formula, space group, case, theory, result
tetragonal Ac2ZnO4, I4/mmm, -, hybrid DFT (HSE06), theoretical smallest direct gap 4.386 eV
SO2, Aea2, at 6 GPa, HSE12s, theoretical smallest direct gap 4.909 eV; reciprocal of the direction-averaged inverse hole effective mass 1.348 m_0
Ba4SrCdN2Bi2, Cmmm, -, hybrid DFT (HSE06), theoretical smallest direct gap 0.373 eV